Calculated properties

Within r2SCAN-L, Nb4CuIn in I422, No. 97 is found to have a density of states within about 0.4 eV of the Fermi level of 0.947 states/eV per atom.